Computed values

We ran WC on a sheet of TaPtS4 (remark: doubtful: it includes the strain energy of another functional's geometry) and found that its energy of mixing from TaS2 and PtS2 as such sheets is 132.8 meV/atom.